crystal	symmetry	functional	net magnetic moment μ [μB per atom]
TiTaSi	Fddd, no. 70	revTPSS	0.00